[HSE06 on r2SCAN geometries] InGaZnO4 (amorphous, low density, 4.75 g/cm³), O atom (bonded to 2 Ga and 1 Zn; 2.77 Å from the defect) at an O vacancy holding two H (charge 0; as two H on metals; the missing O was bonded to 2 In and 1 Ga; nearest metals Ga at 1.7 Å, In at 2.0 Å, In at 2.4 Å, Ga at 3.3 Å and Zn at 3.8 Å) (remark: such values missed their lab check; a learned potential made the glass): quadrupole coupling C_Q of ¹⁷O = 5.72 MHz